Computed values

formula	symmetry	system	theory	remark	result
zinc blende Si0.5Ge0.5	F-43m	H_{i}-O_{i}, an ordered alloy, net spin 0 μB at charge +1 and 1 μB at charge 0, in a metastable form at charge 0	HISS	one charge is never the lowest (negative U); one charge would lose its carrier to a band; depends on the cell's size; such values missed their lab check	emission linewidth at 0 K for hole capture by the 0 charge state 0.05 eV
NH2/H-terminated AlN(10-10) (one NH2 on each top-layer Al, one H on each top-layer N)	-	surface N atom (bonded to H and Al, and to W of the adsorbate; 0.2 Å above the adsorbate-free surface's top heavy atom) beside intact adsorbed WF6, coverage 1.08 per nm²	HSE06 ΔSCF on r2SCAN+rVV10 geometries	its lab check passed, but had no case like this; at best metastable, as a reacted form is lower; a bond of the surface opens	binding energy E_b of the nitrogen 1s level with respect to the vacuum level of the surface without adsorbates (calibrated to one measured line) 401.47 eV; ΔBE(N 1s) vs. the substrate peak 0.53 eV
non-crystalline Ga-Zn oxide of metal composition Ga:Zn = 1:2	-	Zn atom (bonded to 4 O; 2.93 Å from the defect) at interstitial H (charge -1; as H on metal; nearest metals Ga at 1.5 Å, Ga at 2.6 Å, Zn at 2.9 Å, Zn at 3.0 Å and Ga at 3.1 Å)	LAK on r2SCAN geometries	such values missed their lab check; a learned potential made the glass; usually not the lowest form at this charge; includes a lasting rearrangement of the glass	⁶⁷Zn quadrupole coupling C_Q (eQV_zz/h) 26.3 MHz
amorphous InGaZnO_x (In/Ga/Zn molar ratio 2/1/3)	-	Ga atom (bonded to 4 O at 1.79 to 1.89 Å), defect-free, quenched sample 7	r2SCAN with semicore states	such values missed their lab check; a learned potential made the glass	gallium-71 quadrupolar coupling C_Q 18.7 MHz
hafnium nitride	Fm-3m	Ar_{i} diffusion, at rest Ar takes a site of N and pushes that atom out, at the highest saddle for diffusion in three dimensions, Ar next to 4 N and 6 Hf, host N displaced off the lattice sites	r2SCAN meta-GGA	-	closest Ar-N contact 2.38 angstrom; closest Ar-Hf contact 2.40 angstrom; Ar–vacancy distance (vacancy on the nearest ideal N site) 0.35 angstrom
non-crystalline In-Ga oxide of metal composition In:Ga = 2:1	-	O atom (bonded to 2 In and 1 Ga at 1.87 to 2.29 Å), defect-free, quenched sample 8	r2SCAN with semicore states	such values missed their lab check; a learned potential made the glass	¹⁷O quadrupolar coupling constant C_Q 4.40 MHz
gas-phase ion-pair formation e⁻ + BBr3(NHMe2) → BBr2(NHMe2)⁺ + Br⁻ + e⁻	-	-	B2GP-PLYP-D3(BJ)//ωB97X-D3(BJ)	not checked against measurements	E_th (thermochemical, 0 K) 6.13 eV
interstitial Ir in amorphous CaMgSi2O6	-	mean over cells' lowest sites	r2SCAN meta-GGA	not checked against measurements; a learned potential made the glass	charge-state transition level (3+/2+) referenced to the VBM 1.67 eV; charge-state transition level (2+/+) referenced to the VBM 1.89 eV; charge-state transition level (+/0) referenced to the VBM 2.37 eV; charge-state transition level (0/−) referenced to the VBM 2.81 eV
cobalt	Fm-3m	free-standing (100) nanofilm (thickness 2.94 nm), 17 atomic layers	DFT (PBEsol)	not checked against measurements	energy ΔE above the bulk crystalline phase (T = 0 K) 0.129 eV atom⁻¹; surface excess energy based on nominal area at 0 K 2.94 J/m^2
slab model of the orthorhombic Pca21 HfO2 (101) surface (free-standing, 8 cation layers)	-	polar axis c, at -1.5% biaxial strain, bare	one-shot HSE06 on r2SCAN+rVV10 orbitals and geometries	not checked against measurements; includes the effect of the field from its faces' net charge; it may have no barrier to the lower form; only metastable	slab excess energy over the equally strained bulk, divided by the combined area of both faces 1.977 J/m^2; energy with respect to strain-free monoclinic bulk (P21/c) 639.1 meV per cation
amorphous In-Ga-Zn oxide (In:Ga:Zn = 1:4:1)	-	O atom (bonded to 3 Ga at 1.82 to 2.08 Å), defect-free, quenched sample 3	r2SCAN with semicore states	such values missed their lab check; a learned potential made the glass	¹⁷O quadrupolar coupling constant C_Q 6.30 MHz
cubic BAs	F-43m	C on As's site next to C on As's site, charge 0, Cs symmetry, local vibrational mode: the 8th highest of 12 found about its light atoms, in a phonon gap	r2SCAN meta-GGA	the structure may be metastable in r2SCAN; further local modes may be missing	modal KE fraction on the defect C with the smaller d_min(C–B) 0.30; kinetic energy fraction of the mode localized on a B neighbor at 1.59 Å from the defect C 0.20; mode KE fraction on one B at 1.73 Å from defect C (higher of 2 values) 0.11; lesser of the fractional contributions to the mode kinetic energy from the 2 B neighbours 1.73 Å away from the C of the defect 0.10; fraction of the mode's kinetic energy on the defect C atom that is farther from its nearest B 0.04; kinetic energy fraction of the mode localized on a B neighbor at 1.63 Å from the defect C 0.03
amorphous InGaZnO_x (In/Ga/Zn molar ratio 1/2/1)	-	O atom (of a hydroxyl; neighbours Ga at 1.93 Å (which has 5 O), Ga at 1.94 Å (4 O); H at 0.970 Å; 0.97 Å from the defect) at interstitial H (charge +1; as a hydroxyl; nearest metals Ga at 2.5 Å, Ga at 2.5 Å, Zn at 2.9 Å, In at 3.0 Å and In at 3.9 Å), 1 eV broadening, energy scale calibrated to ZnO's measured peak	LAK with a full core hole on r2SCAN geometries	such values missed their lab check; a learned potential made the glass	X-ray absorption onset E_onset at the O K edge (0.25 Mb criterion) 533.83 eV; centroid energy of the O K-edge absorption spectrum between 528 and 548 eV 539.25 eV; position of the 1st of 2 absorption peaks at the O K edge 536.2 eV; hν at the 2nd of 2 O K-edge absorption maxima 538.9 eV
monoclinic zirconia	P2_1/c	Ta_{Zr}-Y_{Zr}, charge +1, spin 1/2, about C1 symmetry, nucleus: Zr with 7 O at 2.03 to 2.34 Å, 2.17 Å from the atom with the most spin	HSE06 hybrid DFT	the isotropic part is numerically unsure by about 3 MHz; the isotropic part lacks core polarization	a_iso(⁹¹Zr) 11.6 MHz
C2H4(ads) → CH2CH(ads) + H(ads) on Al-terminated D023-ZrAl3(110)	-	-	harmonic transition-state theory on r2SCAN+rVV10//rev-vdW-DF2	the same calculation in rev-vdW-DF2 missed its lab check on barriers	log10 of the forward rate coefficient in s⁻¹ at 200 °C 1.0; log10 of the forward rate coefficient in s⁻¹ at 300 °C 3.1; log10 of the forward rate coefficient in s⁻¹ at 400 °C 4.6; lg(k_rev/s⁻¹) at 300 °C, site-normalised, unit coverages 3.8; log10 of the reaction probability per gas-surface collision at 300 °C -4.4
alpha-alumina	-	Co_{i}, charge +1, spin 1, about S6 symmetry, nucleus: Co with 6 O at 2.05 Å and 2 Al at 2.18 Å, part of the defect and with the most spin	HSE06 hybrid DFT	transition-metal guests' couplings missed their lab check; the orbital term is left out, and may be large	cobalt-59 hyperfine interaction tensor eigenvalue closest to zero -166 MHz; intermediate-magnitude principal value of the ⁵⁹Co hyperfine tensor -166 MHz; ⁵⁹Co A-tensor principal component (largest in magnitude) -235 MHz; core spin-polarization correction to the ⁵⁹Co isotropic hyperfine parameter a_iso -225 MHz